DFT results

CsKZrF6 (P312) (-4.5% biaxial strain in the (10-10) plane) was studied in r²SCAN, where its energy relative to the unstrained cell equals 5.520 meV/atom and its mean in-plane stress, positive in tension equals -0.867 GPa. Within PBEsol, Cs2PoBrCl5 (I4mm) (+1% isotropic strain within the (100) plane) is found to have an energy relative to the unstrained cell of 0.419 meV/atom and a mean in-plane stress, positive in tension of 0.198 GPa.